First-principles data

Compound	Space group	Case	Theory	Remark	Result
Pb2SnS2Te	P-3m1	(10-10) surface, 3.7 Å film	PBEsol	doubtful: the cell's symmetry or starting geometry may have kept it from a lower structure	electron affinity 3.81 eV
orthorhombic Cu2Au3Pd3	Immm	(100) face, film thickness 9.8 Å	HSE06	-	calculated band gap 0.00 eV
orthorhombic Al4PtCa	Cmcm	(110) face, film thickness 8.1 Å	HSE06	-	calculated band gap 0.00 eV
cubic MoV	Pm-3m	(110) face, film thickness 10.7 Å	r²SCAN	-	surface energy 2.88 J/m2
monoclinic Zn5CdO6	C2/m	-	HSE06	-	calculated widest gap near the Fermi level 2.180 eV; calculated gap between filled and empty levels 2.180 eV
tetragonal AlW2V3	P4/mmm	Tl-on-Al substitution (Tl(Al)), substitution level 1/4	vdW-DF3-opt2	doubtful: the average over energy may be far from the value at the Fermi level itself, and can even change the other way	density of states within about 0.4 eV of the Fermi level 0.873 states/eV per atom
In5Ag2Sr	-	(010) film, slab thickness of about 12 Å, indexed in the ordered cell, In atoms nearest the surface replaced with Ga	r²SCAN	-	work function 4.13 eV
trigonal Sb2Te3	P-3m1	sheet, 1 ML	HSE06+D3	-	calculated smallest direct gap 1.159 eV
rhombohedral Au3Pt2	R-3m	-	r²SCAN	-	lattice constant a 2.847 Å; lattice constant c 35.28 Å; density 19.73 g/cm³; mean distance to the nearest neighbour 2.847 Å; shortest distance between two atoms 2.847 Å
tetragonal Ga2CuAsS2	I-4m2	Ge-on-Ga substitution (GeGa), substitution level 1/10	PBEsol	doubtful: the moment doesn't fit the electron count, so bands are partly filled on this k-mesh	calculated widest gap near the Fermi level 0.238 eV; calculated gap between filled and empty levels 0.000 eV
rhombohedral ZrAg2Cl6	R-3	(11-20) face, film thickness 9.9 Å	HSE06	-	calculated band gap 3.78 eV
monoclinic AgSb	P21/m	-	r2SCAN-L	-	calculated band gap 0.00 eV